Compound & Case & Functional & Remark & E − 0.75 E(perovskite SrTiO$_{3}$) − 0.25 E(perovskite LaScO$_{3}$) [meV per formula unit] \\
\hline
(111) SrTiO$_{3}$/LaScO$_{3}$ perovskite SL & 3:1 cation layers per repeat, no external stress & r2SCAN+rVV10 & not checked against measurements & 23.5 \\